1. Cd2YSnN in No. 123: DFT (r2SCAN) formation energy -0.35 eV per atom
2. Ge2O3 in No. 148: rVV10 formation energy -1.55 eV per atom
3. CdBe3S2Te2 in Pm: DFT (r2SCAN) formation energy -0.70 eV per atom
4. η-Ti3N2 in No. 166: DFT (PBEsol) formation energy -1.65 eV per atom
5. Nb2CrRu in No. 225: DFT (LDA) formation energy -0.13 eV per atom
6. Ga7P2As5 in No. 160: DFT (PBEsol) formation energy -0.33 eV per atom
7. Li2CaSiSe4 in No. 82: MS2 (remark: doubtful: it includes the strain energy of another functional's geometry) formation energy -1.14 eV per atom
8. In2Ga3AsBi4 in No. 44: r2SCAN+rVV10 (remark: doubtful: it includes the strain energy of another functional's geometry) formation energy -0.04 eV per atom
9. Ti3HfCN3 in I4mm: vdW-DF (remark: doubtful: it includes the strain energy of another functional's geometry) formation energy -1.70 eV per atom
10. TaNb2Cu6In3 in No. 65: PET-OMAD-S (machine-learned potential) formation energy 0.09 eV per atom
11. KRbCdSnCl6 in No. 146: PET-OMAD-S (machine-learned potential) formation energy -1.46 eV per atom
12. In2Al2AsN3 in No. 156: hybrid DFT (HSE06) (remark: doubtful: it includes the strain energy of another functional's geometry) formation energy -0.46 eV per atom
13. ordered SrSe2.5S0.5 in No. 1: DFT (LDA) (remark: doubtful: it includes the strain energy of another functional's geometry) formation energy -0.98 eV per atom
14. Ge2Sn5C in No. 25: hybrid DFT (HSE06) formation energy 0.45 eV per atom
15. K2ZrH6 in No. 189: PET-OMat-S+D3(BJ) (machine-learned potential) formation energy -0.41 eV per atom
16. Rb2HgGeSe4 in No. 121: DFT (LDA) formation energy -0.71 eV per atom
17. Sc4As3Te in No. 65: MS1 formation energy -1.41 eV per atom
18. WRuNi2 in No. 123: LAK formation energy 0.07 eV per atom
19. FrAgS in No. 63: r2SCAN+rVV10 formation energy -0.80 eV per atom
20. AuCuAg in No. 156: DFT (r2SCAN) formation energy 0.04 eV per atom
21. Ga2Br4ICl in Cm: r2SCAN+D3(BJ) formation energy -1.05 eV per atom
22. Ti4AgInN2 in No. 187: PET-OMat-S (machine-learned potential) formation energy -1.03 eV per atom
23. ordered InP0.8Sb0.2 in No. 82: r2SCAN+D4 formation energy -0.32 eV per atom
24. Na3InI5Cl in P1: DFT (PBEsol) formation energy -1.17 eV per atom